DFT results

- HfTiO4 (P21212): PW91 energy relative to the P4/nbm phase -9.420 meV atom⁻¹
- ZrTiS4 (P21212): PET-OMat-S (machine-learned potential) energy relative to the P4/nbm phase -113.7 meV atom⁻¹